Crystal	Space group	Case	observed	Method	Remark	Mean electron mass [electron masses]
SnO2	#70	-	SnO2 (rutile, P42/mnm): electron mass 0.24 m_e	PBEsol	-	0.37
LaScO3	#156	at 8 GPa	-	r2SCAN	-	1.06
LaYLu2O6	P4/mmm	-	-	MS2	-	0.64
W2Mo2S7Se	#156	+1% biaxial strain in the (0001) plane	-	PBEsol	-	0.60
WSSe	-	sheet, +1.6% biaxial strain in its plane	-	LAK	-	0.31
SnSiO4	#3	-	-	vdW-DF-cx	-	0.47
Ga3AlO6	#146	-	-	PW91	-	0.26
SnGeS2	#1	-	-	PBEsol	doubtful	0.32
Y6AlN7	#12	-	-	r²SCAN+rVV10	doubtful	0.26
Ba6SnSiO10	#121	-	-	PBE	-	0.56
LaScB2O6	#148	+1.5% uniaxial strain along [11-20], other dimensions held	-	PBEsol	doubtful	3.09
GeSe	#186	at 2 GPa	-	PBEsol	doubtful: the gap is so narrow that the bands may be inverted	1.09
Sn2HfTiO6	#38	-	-	PBEsol+U	-	0.36
SnSi2C3	#119	-2.4% biaxial strain in the (001) plane	-	LDA	-	0.28
In2ScAlO6	#187	-	-	PBEsol	-	0.27
PbZrO2Se	#99	+2% biaxial strain in the (100) plane, other dimensions held	-	GLLB-SC	-	0.55
AgBF4	Cmcm	-	-	PBE	-	0.63
SnGe2N4	#74	+1% biaxial strain in the (001) plane	-	PBE	-	0.14
Zr3TiS4Se4	#156	-	-	GLLB-SC	-	0.76
W2MoO6	P3m1	-	-	rVV10	doubtful: the gap is so narrow that the bands may be inverted	0.68
PbCd5S2Se4	Cm	+0.75% uniaxial strain along [010]	-	LDA	-	0.18
Li2TaNbO6	#123	-	-	PBEsol	doubtful	0.40
HfZr3O8	#121	at 12 GPa	-	rVV10	-	0.78
RbBSe3	#14	-	-	r²SCAN+D3(BJ)	-	1.03